Calculated properties

crystal; space group; system; lab value; theory; remark; result
Lu7InO12; Pm, #6; at the lattice parameters of Sc7InO12; -; AK13; -; calculated minimum direct band gap 3.776 eV
Pb4SnSe5; R-3m, #166; -; -; TASK; -; calculated minimum direct band gap 1.079 eV
InAl4AsSb4; R3m; -0.75% uniaxial strain along [11-20]; -; rSCAN; -; calculated minimum direct band gap 0.216 eV
SiH3Cl; Pmn21, #31; -; -; SG4; -; calculated minimum direct band gap 5.173 eV
WSnO4; Pnna, #52; -; WSnO4 (β (cubic), P213): band gap 2.7 eV (direct, approximate); HSE06; doubtful: two programs disagree under PBEsol; calculated minimum direct band gap 2.416 eV
ordered Mg0.25Zn0.75S0.5Se0.5; Amm2, #38; -; -; r2SCAN+rVV10; -; calculated minimum direct band gap 2.308 eV
ordered In0.4Ga0.6P0.6As0.4; R3m, #160; -; -; r2SCAN+SOC; -; calculated minimum direct band gap 0.477 eV
SrCaS2; R-3m; +3% biaxial strain in the (10-10) plane; -; HSE06; -; calculated minimum direct band gap 4.080 eV
RbC; P-62m, #189; at the lattice parameters of CsC; -; DD-PBE0; -; calculated minimum direct band gap 6.514 eV
NaLiCdO2; C2/m; +2.25% biaxial strain in the (001) plane; -; GW (G₀W₀@r2SCAN); -; calculated minimum direct band gap 2.567 eV
LuGe2TaO8; I-4, #82; -; -; LMBJ; -; calculated minimum direct band gap 4.764 eV
LaInSe3; P21/m, #11; -; -; HSE06; -; "calculated minimum direct band gap 1.877 eV; mh* (harmonic average over directions) 0.687 m0"